First-principles data

| Formula | Symmetry | System | Method | Remark | Result | observed |
|---|---|---|---|---|---|---|
| LaHI2 | - | neutral H vacancy in a sheet, 64-atom cell | DFT-PBEsol | - | total magnetization of the cell 1 μB; largest local spin magnetic moment μ_spin 0.070 μB | - |
| tetragonal V2MnCo9 intermetallic | P4/mmm, #123 | - | DFT-r2SCAN | doubtful | mean density of states in a window of roughly ±0.4 eV centred on E_F 0.824 states/eV per atom; spin polarization around the Fermi energy -64.85 %; largest local spin magnetic moment μ_spin 3.586 μB | - |
| CaPdGa2Ge | I4mm | (100) surface, 8.2 Å film | vdW-DF3-opt1 | - | electron work function 4.06 eV | - |
| Pd4Si | P4/nbm | - | DFT-PBEsol | - | compression modulus 185 GPa | Pd4Si (amorphous): bulk modulus 182 GPa (298 K, metallic glass, derived from measured elastic constants) |
| monoclinic Mg3Se2Te | Cm, #8 | - | HSE12 | - | theoretical bandgap 2.75 eV | - |
| Hf4ZrTiN6 | P-1 | B substituting for N (next to 6 Hf), 1 in 12 | DFT-PBEsol | - | mean density of states in a window of roughly ±0.4 eV centred on E_F 0.323 states/eV per atom | - |
| rhombohedral ZnBe3S3Se | R3m, #160 | substitutional tellurium impurity at the selenium site (Te_Se), 1 in 4 | DFT-r2SCAN | - | cell length a 3.605 Å; c-axis length 35.73 Å; average distance from the impurity site to the 4 nearest atoms 2.448 Å; lattice volume change on a per-atom basis 1.975 % | - |
| rhombohedral Mg4Zn3 intermetallic | R-3, #148 | substitutional lithium impurity at the magnesium site (Li_Mg) (next to 8 Mg and 6 Zn), 1 in 16 | DFT-PBEsol | - | mean density of states in a window of roughly ±0.4 eV centred on E_F 0.298 states/eV per atom | - |